First-principles data

* Li2O2 [P-6m2], holes in the valence band: r²SCAN + SOC Seebeck coefficient at 300 K (doping 1e+18 per cm³) 682 μV/K, Seebeck coefficient at 300 K (doping 1e+19 per cm³) 484 μV/K, Seebeck coefficient at 300 K (doping 1e+20 per cm³) 291 μV/K, Seebeck coefficient at 300 K (doping 1e+21 per cm³) 121 μV/K
* ZnY2S4 thiospinel, holes in the valence band: HSE06 + SOC Seebeck coefficient at 300 K (doping 1e+18 per cm³) 549 μV/K, Seebeck coefficient at 300 K (doping 1e+19 per cm³) 353 μV/K, Seebeck coefficient at 300 K (doping 1e+20 per cm³) 174 μV/K, Seebeck coefficient at 300 K (doping 1e+21 per cm³) 65 μV/K